First-principles data

At the PBE+D3(BJ) level, the (0001) facet of hexagonal GeO2 (9.5 Å slab) shows an electron affinity χ of 4.9 eV.

According to PBE+D3(BJ), a neutral Te interstitial in Mo2Se3Te [P3m1] (24-atom cell, from the pure elements) (remark: doubtful: the cells may differ in a second way, such as a distortion that only some of them made, so their differences needn't come from the stated change) has an E_form of 3.7 eV.

At the GGA-PBEsol level, TiPdGe [P-62m, hexagonal] shows a formation energy of -0.8 eV atom⁻¹.

According to PW91, AgZn [R-3m, rhombohedral] has an electronic DOS in a window of about ±0.4 eV centered on the Fermi energy of 0.274 states/eV per atom.

According to RPBE, FeRu [P4/mmm] (remark: doubtful: it includes the strain energy of another functional's geometry) has a formation energy of 0.2 eV atom⁻¹.

Experiment gives undoped GaP0.5As0.5 (alloy, F-43m) a band gap of 2.05 eV. At the LDA level, neutral copper in an interstitial position in Ga2PAs [Pm, monoclinic] (supercell of 24 atoms) shows a calculated maximum bandgap in the neighbourhood of the Fermi energy of 0.249 eV and a calculated energy gap between occupied and unoccupied states of 0.000 eV.

At the PBEsol+D3 level, MgZn3O4 [Amm2, orthorhombic] (remark: doubtful: it includes the strain energy of another functional's geometry) shows a ΔH_mix relative to ZnO (P42/mnm) and MgO (P42/mnm) of -3.861 meV/atom.

At the MACE-MPA-0 (machine-learned potential) level, PdNiSi2 [P2_1, monoclinic] shows a V/N of 13 Å^3/atom.

At the PET-OMAD-S (machine-learned potential) level, a neutral magnesium-site vacancy in S-MgCuAl2 (32 atoms per supercell, pure elements as reference) shows an E_form of 1.3 eV.

At the GGA-PBE level, the (100) facet of LaIr2As2 [P4/nmm, tetragonal] (6.5 Å slab) (remark: doubtful) shows an electronic DOS in a window of about ±0.2 eV centered on the Fermi energy of 0.575 states/eV per atom.

According to MACE-MPA-0 (machine-learned potential), the (11-20) surface of GaInAsSb [P3m1] (6.6 Å film) has an E_surf of 0.4 J/m^2.

According to WC, HfTaSi [Fmmm] has an electronic DOS in a window of about ±0.2 eV centered on the Fermi energy of 0.564 states/eV per atom.